| formula | case | method | remark | thermodynamically stable charge state with E$_F$ at the 4H-SiC valence band maximum [e] | most stable charge state when E$_F$ lies at the CBM of 4H-SiC [e] |
|---|---|---|---|---|---|
| Si replacing C near the SiO$_2$/4H-SiC interfaces on both polar faces (model 3) | 3.0 Å into the 4H-SiC from interface 2, the C face, (000-1), of 4H-SiC against SiO2, at a site bonded to 4 Si | HSE06 hybrid DFT | one site in one model; shallow levels aren't counted | 1 | 0.00 |